First-principles data

[DFT (r2SCAN)] Au1 Cl1 I1 Na1 (R3m): lowest q = 0 optical phonon frequency ν_opt (minus sign if imaginary) = 49.24 cm^-1, average high-frequency dielectric constant = 3.108, polarization-averaged long-wavelength refractive index = 1.763, signed birefringence (nε − nω) = 0.333
[DFT (r2SCAN)] Al1 La1 O3 (P63/mmc): lowest q = 0 optical phonon frequency ν_opt (minus sign if imaginary) = -76.31 cm^-1, average high-frequency dielectric constant = 3.765, polarization-averaged long-wavelength refractive index = 1.940, signed birefringence (nε − nω) = -0.048 [lab value: Al1 La1 O3 (phase not stated): electronic permittivity = 4, refractive index = 4.98 (at 299792 nm, at 1 THz)]
[SCAN] Al1 As1 B1 Ga2 N3 (Pm): calculated energy gap = 0.40 eV
[DFT (r2SCAN)] LuInOS (Cmme): average volume per atom = 19.2 Å³/atom
[DFT (r2SCAN)] ordered SrAgP0.5As0.5 (P-6m2), under 4 GPa pressure: calculated direct gap Eg,dir = 0.539 eV
[r2SCAN+D4] ordered Cs0.25Rb0.75AsH (P1): CBM effective mass = 0.44 m_0
[MACE-MPA-0 (machine-learned potential)] Fe4 Mo1 (I4/m): average volume per atom = 12.5 Å³/atom
[rVV10] Bi1 O1 S2 Sb1 (P4/nmm), -3% equibiaxial strain in (001) (remark: without LO-TO splitting): maximum zone-center phonon frequency (no LO-TO splitting) = 480 cm^-1
[SevenNet-0 (machine-learned potential)] Al3 Pd2 Rh1 Zr3 (P-62m) (remark: doubtful: it relaxed to a cell whose proportions differ from the given one's by over 8%): C44 = 36.55 GPa, polycrystalline Poisson's ratio ν (Hill average) = 0.416, polycrystalline P-wave velocity = 4.837 km s⁻¹, polycrystalline shear wave velocity = 1.830 km s⁻¹, Debye temperature ΘD from the average sound velocity = 237.5 K
[MACE-MPA-0 (machine-learned potential)] Cu2 Se4 Zn1 Zr1 (I-42m): average volume per atom = 23.9 Å³/atom
[DD-RSH-CAM] beta-cristobalite-type GeO2 (I-42d), +2% equibiaxial strain in (001): calculated energy gap = 8.43 eV [lab value: unstrained GeO2 (rutile, P42/mnm): band gap = 4.6 eV]
[PET-OMAD-S (machine-learned potential)] B6 Ta1 W2 (R-3m), -1% strain applied along the [11-20] axis: average volume per atom = 8.8 Å³/atom